{"compound": "ordered Mg0.5Zn0.5O", "space_group": "R-3m", "system": "neutral hydrogen at an interstitial site (H_i), periodic cell with 28 atoms", "method": "GGA-PBEsol", "displacement d_max of the most displaced host atom [Å]": 0.223}
{"compound": "nickel carbonate", "space_group": "R-3c", "system": "neutral hydrogen at an interstitial site (H_i), periodic cell with 40 atoms", "method": "GGA-PBEsol", "displacement d_max of the most displaced host atom [Å]": 0.207}
{"compound": "Ge4SSeTe2", "space_group": "Pm", "system": "neutral Se interstitial, under -1.5% of biaxial strain in the (010) plane (on the ordered crystal's own axes), 32-atom cell", "method": "GGA-PBEsol", "displacement d_max of the most displaced host atom [Å]": 2.156}
{"compound": "CdZnSe2", "space_group": "R3m", "system": "neutral Cd interstitial, 28-atom cell", "method": "r²SCAN", "displacement d_max of the most displaced host atom [Å]": 2.921}
{"compound": "Hf3ZrO8", "space_group": "Pmm2", "system": "neutral Zr interstitial, 24-atom cell", "method": "GGA-PBE", "displacement d_max of the most displaced host atom [Å]": 0.205}
{"compound": "intermetallic Pt3In7", "space_group": "Im-3m", "system": "neutral platinum self-interstitial (Pt_i), periodic cell with 40 atoms", "method": "GGA-PBEsol", "displacement d_max of the most displaced host atom [Å]": 0.100}
{"compound": "low-temperature lithium arsenate", "system": "neutral lithium self-interstitial (Li_i), periodic cell with 32 atoms", "method": "r²SCAN", "displacement d_max of the most displaced host atom [Å]": 0.343}
{"compound": "delafossite copper indium oxide", "space_group": "R-3m", "system": "neutral oxygen monovacancy (VO), periodic cell with 28 atoms", "method": "GGA-PBEsol", "displacement d_max of the most displaced host atom [Å]": 0.407}
{"compound": "4H-tin diselenide", "space_group": "P63mc", "system": "neutral hydrogen at an interstitial site (H_i), 24-atom supercell at -3% (0001) epitaxial strain", "method": "PBE+D3(BJ)", "displacement d_max of the most displaced host atom [Å]": 0.391}
{"compound": "magnesium cadmium zinc oxide (Mg2CdZnO4)", "space_group": "P3m1", "system": "neutral lithium at an interstitial site (Li_i), periodic cell with 32 atoms", "method": "GGA-PBE", "displacement d_max of the most displaced host atom [Å]": 0.155}
{"compound": "GaAlO3", "space_group": "R-3", "system": "neutral O interstitial, 40-atom cell", "method": "GGA-PBEsol", "displacement d_max of the most displaced host atom [Å]": 0.725}
{"compound": "barium palladium mercury oxide (Ba2Pd7Hg3O14)", "space_group": "C2/m", "system": "neutral boron at an interstitial site (B_i), periodic cell with 26 atoms", "method": "GGA-PBE", "displacement d_max of the most displaced host atom [Å]": 1.224}